HgZn2GaAsSe3 [Pmm2, #25] / r2SCAN+rVV10 / hydrogenic donor ionization energy ED 5.3 meV / effective Bohr radius of a hydrogenic donor 100.8 Å / effective static dielectric constant seen by a point charge 13.6
Tm2ZrNi2 [P-1, #2] / r²SCAN / D_calc 9.09 g cm⁻³ / energy above the convex hull of competing phases 38 meV/atom / Fermi-level density of states 0.86 per eV per atom